Simulation summary

Task: estimate the HSE06 result for the (010) surface of Ge2Si5C in Cm, no. 8 (3.7 Å film).
Answer: CBM depth below vacuum 4.42 eV

Q: What does r2SCAN+D3(BJ)-ATM give for Ba3Sr2In4 in P-3m1, no. 164?
A: The density of states within about 0.2 eV of the Fermi energy is 0.694 states/eV per atom.